crystal; case; functional; remark; result
Ge(100)-(2×1), with one H on each dimer atom; etch step (*Ge)2(*GeH)Ge(OH) + H2O(g) → (*Ge)(*GeH)Ge(OH)2 + *GeH (H2O breaking the Ge-Ge back bond), 1.28 nm² cell; transition-state theory on HSE06-D3(BJ)//r2SCAN+rVV10 with a ωB97M-V cluster correction; r2SCAN+rVV10 missed its lab check on barriers; "log10 of the rate of crossing the barrier in s⁻¹ (from the gas at 1 Torr, per free site, 25 °C) -20.3; log10 of the rate of crossing the barrier in s⁻¹ (from the gas at 1 Torr, per free site, 250 °C) -11.0; log10 of the rate of crossing the barrier in s⁻¹ (from the gas at 1 Torr, per free site, 600 °C) -5.8; log10 of the rate constant of crossing the barrier in s⁻¹ (from the adsorbed state, 25 °C) -17.7; log10 of the rate constant of crossing the barrier in s⁻¹ (from the adsorbed state, 250 °C) -5.4; log10 of the rate constant of crossing the barrier in s⁻¹ (from the adsorbed state, 600 °C) 1.1"
otherwise H-passivated diamond(001)-2×1; reaction H(g) + CH3* → CH4(g) (abstraction by a radical) at a surface C atom, a neighbouring C bears H, 1.01 nm² cell; transition-state theory on ωB97M-V//r2SCAN+rVV10; r2SCAN+rVV10 missed its lab check on barriers; "log10 of the rate of crossing the barrier in s⁻¹ (from the gas at 1 Torr, per free site, 700 °C) -2.4; log10 of the rate of crossing the barrier in s⁻¹ (from the gas at 1 Torr, per free site, 900 °C) -1.0; log10 of the rate of crossing the barrier in s⁻¹ (from the gas at 1 Torr, per free site, 1100 °C) -0.1"
α-cristobalite SiO2(101) bearing 2.4 OSiMe3 groups and 2.4 OH groups per nm²; reaction O-H* + ZnEt2 → O-ZnEt* + C2H6 (first ligand exchange), 1.63 nm² cell; transition-state theory on HSE06-D3(BJ)//r2SCAN+rVV10 with a ωB97M-V cluster correction; r2SCAN+rVV10 missed its lab check on barriers; "log10 of the rate of crossing the barrier in s⁻¹ (from the gas at 1 Torr, per free site, 100 °C) -4.4; log10 of the rate of crossing the barrier in s⁻¹ (from the gas at 1 Torr, per free site, 200 °C) -3.6; log10 of the rate of crossing the barrier in s⁻¹ (from the gas at 1 Torr, per free site, 300 °C) -3.1; log10 of the rate of crossing the barrier in s⁻¹ (from the gas at 1 Torr, per free site, 400 °C) -2.7; log10 of the rate constant of crossing the barrier in s⁻¹ (from the adsorbed state, 100 °C) -0.4; log10 of the rate constant of crossing the barrier in s⁻¹ (from the adsorbed state, 200 °C) 2.2"
six-coordinate site of α-AlF3(01-12); ligand transfer F* + SiHCl(CH3)2 → H* + SiFCl(CH3)2, which hands H to a top Al atom (originally bonded to 6 F), 1.92 nm² cell; transition-state theory on RPBE//r2SCAN+rVV10; "r2SCAN+rVV10 missed its lab check on barriers; a higher saddle may lie on the way; a lower path may exist; the barrier may be largely the molecule's release from another site"; "log10 of the rate of crossing the barrier in s⁻¹ (from the gas at 1 Torr, per free site, 150 °C) -12.0; log10 of the rate of crossing the barrier in s⁻¹ (from the gas at 1 Torr, per free site, 250 °C) -9.8; log10 of the rate of crossing the barrier in s⁻¹ (from the gas at 1 Torr, per free site, 350 °C) -8.3"
β-Si3N4(10-10) with 4.5 × 10¹⁴ NH2/cm² and 4.5 × 10¹⁴ NH/cm²; "etch step (*N)2Si(OH)2 + H2O(g) → (*N)Si(OH)3 + *NH (H2O breaking the Si-N back bond, with a neighbouring group of the surface as the proton's relay; once the site has reacted with 1 H2O), 1.32 nm² cell"; transition-state theory on rev-vdW-DF2//r2SCAN+rVV10; r2SCAN+rVV10 missed its lab check on barriers; "log10 of the rate of crossing the barrier in s⁻¹ (from the gas at 1 Torr, per free site, 25 °C) -18.4; log10 of the rate of crossing the barrier in s⁻¹ (from the gas at 1 Torr, per free site, 250 °C) -9.5; log10 of the rate of crossing the barrier in s⁻¹ (from the gas at 1 Torr, per free site, 600 °C) -4.7; log10 of the rate constant of crossing the barrier in s⁻¹ (from the adsorbed state, 25 °C) -18.0; log10 of the rate constant of crossing the barrier in s⁻¹ (from the adsorbed state, 250 °C) -5.0; log10 of the rate constant of crossing the barrier in s⁻¹ (from the adsorbed state, 600 °C) 1.9"
(2×1) dimer reconstruction of silicon (100) bearing one chemisorbed hydrogen atom on each dimer atom; reaction Si-H* + BCl3 → Si-Cl* + BHCl2 (ligand's swap with surface hydrogen), 1.18 nm² cell; transition-state theory on r2SCAN+rVV10; not checked against measurements; "log10 of the rate of crossing the barrier in s⁻¹ (from the gas at 1 Torr, per free site, 100 °C) -4.9; log10 of the rate of crossing the barrier in s⁻¹ (from the gas at 1 Torr, per free site, 200 °C) -3.6; log10 of the rate of crossing the barrier in s⁻¹ (from the gas at 1 Torr, per free site, 300 °C) -2.7; log10 of the rate of crossing the barrier in s⁻¹ (from the gas at 1 Torr, per free site, 400 °C) -2.1; log10 of the rate constant of crossing the barrier in s⁻¹ (from the adsorbed state, 100 °C) 2.7; log10 of the rate constant of crossing the barrier in s⁻¹ (from the adsorbed state, 200 °C) 4.6"
otherwise H-covered Ge(001)-2×1; "reaction Si3H8(g) → Si2H5* + SiH3* (dissociative adsorption; Si2H5 goes to the Ge atom and SiH3 to the Sn atom) at neighbouring atoms of two dimers in one row (bare Ge and bare Sn), 2.56 nm² cell"; transition-state theory on HSE06-D3(BJ)//r2SCAN+rVV10 with a ωB97M-V cluster correction; "r2SCAN+rVV10 missed its lab check on barriers; a lower path may exist"; "log10 of the rate of crossing the barrier in s⁻¹ (from the gas at 1 Torr, per free site, 300 °C) -1.4; log10 of the rate of crossing the barrier in s⁻¹ (from the gas at 1 Torr, per free site, 400 °C) -1.2; log10 of the rate of crossing the barrier in s⁻¹ (from the gas at 1 Torr, per free site, 500 °C) -1.1; log10 of the rate constant of crossing the barrier in s⁻¹ (from the adsorbed state, 300 °C) 4.6; log10 of the rate constant of crossing the barrier in s⁻¹ (from the adsorbed state, 400 °C) 5.7; log10 of the rate constant of crossing the barrier in s⁻¹ (from the adsorbed state, 500 °C) 6.5"
bare zinc-blende ZnS(110); etch step HCl(g) → Cl (on 1 Zn) + H (on 1 S), with the surface's Zn-S parted (HCl splitting its H-Cl bond, starting over Zn and S), 1.22 nm² cell; transition-state theory on HSE06-D3(BJ)//r2SCAN+rVV10; "not checked against measurements; a lower path may exist"; "log10 of the rate of crossing the barrier in s⁻¹ (from the gas at 1 Torr, per free site, 25 °C) 2.0; log10 of the rate of crossing the barrier in s⁻¹ (from the gas at 1 Torr, per free site, 250 °C) 2.4; log10 of the rate of crossing the barrier in s⁻¹ (from the gas at 1 Torr, per free site, 600 °C) 2.7; log10 of the rate constant of crossing the barrier in s⁻¹ (from the adsorbed state, 25 °C) 2.5; log10 of the rate constant of crossing the barrier in s⁻¹ (from the adsorbed state, 250 °C) 7.0; log10 of the rate constant of crossing the barrier in s⁻¹ (from the adsorbed state, 600 °C) 9.4"
bare bixbyite In2O3(111); ligand transfer O* + PCl3 → O-PCl2* + Cl*, which hands Cl to a top In atom (originally bonded to 5 O), 1.78 nm² cell; transition-state theory on r2SCAN+rVV10; "not checked against measurements; a barrierless path may exist; the barrier may be largely the molecule's release from another site; the ligand ends on another atom"; "log10 of the rate of crossing the barrier in s⁻¹ (from the gas at 1 Torr, per free site, 150 °C) 1.7; log10 of the rate of crossing the barrier in s⁻¹ (from the gas at 1 Torr, per free site, 250 °C) 1.7; log10 of the rate of crossing the barrier in s⁻¹ (from the gas at 1 Torr, per free site, 350 °C) 1.7; log10 of the rate constant of crossing the barrier in s⁻¹ (from the adsorbed state, 150 °C) 3.7; log10 of the rate constant of crossing the barrier in s⁻¹ (from the adsorbed state, 250 °C) 5.5; log10 of the rate constant of crossing the barrier in s⁻¹ (from the adsorbed state, 350 °C) 6.7"
otherwise clean InSb(110); "reaction PH3(g) + Cl* → PH2* + HCl(g) (exchange with a surface group; the molecule's H atom bonds to the surface group's Cl atom, and the rest of the molecule stays on the surface) at a surface In atom, a neighbouring Sb bears H, 1.80 nm² cell"; transition-state theory on HSE06-D3(BJ)//r2SCAN+rVV10; "not checked against measurements; the barrier may be largely the molecule's release from another site; the products lie above the transition state; the saddle may be that of another motion"; "log10 of the rate of crossing the barrier in s⁻¹ (from the gas at 1 Torr, per free site, 300 °C) 0.3; log10 of the rate of crossing the barrier in s⁻¹ (from the gas at 1 Torr, per free site, 400 °C) 0.8; log10 of the rate of crossing the barrier in s⁻¹ (from the gas at 1 Torr, per free site, 500 °C) 1.1; log10 of the rate constant of crossing the barrier in s⁻¹ (from the adsorbed state, 300 °C) 2.4; log10 of the rate constant of crossing the barrier in s⁻¹ (from the adsorbed state, 400 °C) 4.0; log10 of the rate constant of crossing the barrier in s⁻¹ (from the adsorbed state, 500 °C) 5.2"
amorphous Al2O3 (7.2 F nm⁻²); ligand transfer F* + SiBr4 → Br* + SiFBr3, which hands Br to a top Al atom (originally bonded to 2 O and 2 F), 1.11 nm² cell; transition-state theory on HSE06-D3(BJ)//r2SCAN+rVV10; "r2SCAN+rVV10 missed its lab check on barriers; one patch of a glass that a learned potential made; the surface is metastable, as it has a lower form"; "log10 of the rate of crossing the barrier in s⁻¹ (from the gas at 1 Torr, per free site, 150 °C) 0.0; log10 of the rate of crossing the barrier in s⁻¹ (from the gas at 1 Torr, per free site, 250 °C) 0.1; log10 of the rate of crossing the barrier in s⁻¹ (from the gas at 1 Torr, per free site, 350 °C) 0.1; log10 of the rate constant of crossing the barrier in s⁻¹ (from the adsorbed state, 150 °C) 2.6; log10 of the rate constant of crossing the barrier in s⁻¹ (from the adsorbed state, 250 °C) 4.4; log10 of the rate constant of crossing the barrier in s⁻¹ (from the adsorbed state, 350 °C) 5.6"
pristine W(110) surface; etch step CF4(g) → CF2 (on 1 W) + 2 F (each on 1 W) (CF4 breaking its C-F bond), 1.13 nm² cell; transition-state theory on r2SCAN+rVV10; not checked against measurements; "log10 of the rate of crossing the barrier in s⁻¹ (from the gas at 1 Torr, per free site, 25 °C) -13.5; log10 of the rate of crossing the barrier in s⁻¹ (from the gas at 1 Torr, per free site, 250 °C) -6.1; log10 of the rate of crossing the barrier in s⁻¹ (from the gas at 1 Torr, per free site, 600 °C) -1.8; log10 of the rate constant of crossing the barrier in s⁻¹ (from the adsorbed state, 25 °C) -6.9; log10 of the rate constant of crossing the barrier in s⁻¹ (from the adsorbed state, 250 °C) 1.7"